* Ge₂S₄SbScSe (Cm): HSE12+SOC (remark: doubtful: the cell and its end members may not have kept one structure) ΔE_mix vs. Cm ScGe₂SbSe₅ and Cm ScGe₂SbS₅ 5.564 meV atom⁻¹